Simulation summary

compound & space group & case & functional & remark & result \\
\hline
monoclinic HfO2(-111) hydroxylated to 2.3 bridged and 2.3 terminal OH groups/nm² & - & Co atom (bonded to N and 3 C) of intact adsorbed Co(CO)3(NO), coverage 0.76 per nm² & PBEsol ΔSCF on r²SCAN+rVV10 geometries & not checked against measurements; a bond of the surface opens; less sure for a transition metal in a compound & E_B(Co 2p3/2) − E_B(Co 2p3/2 of gaseous Co(CO)3(NO), site bonded to N and 3 C) -1.82 eV \\
amorphous mixed oxide of indium, gallium and zinc in the atomic proportions 3:1:1 & - & O atom (bonded to 2 In and 1 Ga; 3.24 Å from the defect) at an O vacancy (charge 0; the missing O was bonded to 4 In; nearest metals In at 1.8 Å, In at 2.1 Å, In at 2.4 Å, In at 2.6 Å and In at 3.8 Å) & LAK on r²SCAN geometries & such values missed their lab check; a learned potential made the glass & ¹⁷O QCC (C_Q) 4.18 MHz \\
4H-SiC & P63mc & Cl on C's site next to interstitial H, on the quasi-cubic site of C, net spin 1 μB at charge +1 and 0 μB at charge 0, in a metastable form at charge 0 & r²SCAN & depends on the cell's size; from an extrapolated curve; such barriers missed their lab check, and real ones can be far lower & classical barrier for hole capture at charge state 0 (configuration-coordinate diagram) 1.65 eV \\
cubic Cu & Fm-3m, cubic & (111) cleavage through a layer of substitutional Al on Cu sites, 2.01 Al per nm² or 1 per 9 primitive cells of the plane, neutral cell, cut between atomic planes 2.06 Å apart & r²SCAN & - & unrelaxed separation energy at an opening displacement of 0.25 Å 0.283 J/m2; unrelaxed separation energy at an opening displacement of 0.45 Å 0.701 J/m2; unrelaxed separation energy at an opening displacement of 0.65 Å 1.137 J/m2; unrelaxed separation energy at an opening displacement of 0.9 Å 1.619 J/m2; unrelaxed separation energy at an opening displacement of 1.4 Å 2.305 J/m2; unrelaxed separation energy at an opening displacement of 2.2 Å 2.836 J/m2 \\
diamond cubic Si & - & Te on a lattice site adjacent to Te on a lattice site, charge +1, spin 1/2, about C3v symmetry, nucleus: Te with 3 Si at 2.57 Å, part of the defect, 4.18 Å from the atom with the most spin & PBEsol on HSE06 geometries & probably depends on the cell's size; the isotropic part lacks core polarization; in a test radical the isotropic part was over 25% off the all-electron value & A_iso(¹²⁵Te) -216 MHz; anisotropic ¹²⁵Te hyperfine constant b (A∥ = a + 2b) -5.95 MHz \\
Ru(CH2CHCH2)2(cod) adsorbed on Ru(0001) precovered with 7.5 O per nm² & - & 1.59 nm² cell, cod: 1,5-cyclooctadiene & rev-vdW-DF2 & - & minimum bond length from adsorbed-species carbon to surface ruthenium 2.33 Å; longest Ru-C bond length in the adsorbate 2.43 Å; max. C-C bond length (adsorbate) 1.54 Å \\
β-Si3N4(10-10) surface terminated with 4.5 NH2 and 4.5 NH per nm² & - & band of the Hf-Cl stretch of Cl bonded to Hf (the lower in wavenumber of 2 such; one mode per cell) at the reacting site after the step N-H* + HfCl4 → N-HfCl3* + HCl, 1.3 nm² cell & r²SCAN+rVV10 & the product may have lower forms & average length of the stretching bonds 2.438 Å; Cartesian IFC between the bonded atoms in the bond direction 7.8 eV/Å² \\
corundum (Al2O3) & - & N-on-O substitution adjacent to a Zn-on-Al substitution, in its lowest form at each charge & r²SCAN & not checked against measurements & relaxation volume ΔV_rel of the 0 charge state 7.0 Å^3 \\